Computed values

At the the study of doping limits (r²SCAN, against HSE06's band edges) level, Cu2SiTe3 (space group Cc) shows a n-type doping limit below the conduction-band bottom of 0.51 eV and a p-type doping limit above the valence-band top of -0.70 eV.
According to the study of doping limits (r²SCAN+rVV10, against HSE06's band edges), strontium aluminum phosphide (Sr3Al2P4) (space group C2/c) has a n-type doping limit below the conduction-band bottom of -0.28 eV and a p-type doping limit above the valence-band top of -0.19 eV.
At the the study of doping limits (r²SCAN, against HSE06's band edges) level, Hg2GeSiP4 (space group I-4) shows a n-type doping limit below the conduction-band bottom of 0.13 eV and a p-type doping limit above the valence-band top of 0.18 eV.
At the the study of doping limits (r²SCAN, against HSE06's band edges) level, Al4CdSb4S (space group R3m) shows a n-type doping limit below the conduction-band bottom of 0.50 eV and a p-type doping limit above the valence-band top of 0.02 eV.
At the the study of doping limits (r²SCAN, against HSE06's band edges) level, thallium strontium oxide (Tl2SrO4) (space group Pnma) shows a n-type doping limit below the conduction-band bottom of -1.09 eV and a p-type doping limit above the valence-band top of 1.06 eV.
At the the study of doping limits (r²SCAN+rVV10, against HSE06's band edges) level, silver magnesium gallium telluride (AgMg2GaTe4) (space group I-42m) shows a n-type doping limit below the conduction-band bottom of 0.757 eV and a p-type doping limit above the valence-band top of 0.52 eV.
According to the study of doping limits (r²SCAN, against HSE06's band edges), ordered Ga0.5Al0.5N (space group P3m1) has a n-type doping limit below the conduction-band bottom of -0.47 eV, a p-type doping limit above the valence-band top of 0.30 eV and a higher doping limit of 0.30 eV.
At the the study of doping limits (r²SCAN, against HSE06's band edges) level, La3SbO3 (space group C2/m) shows a n-type doping limit below the conduction-band bottom of 0.50 eV and a p-type doping limit above the valence-band top of -0.34 eV.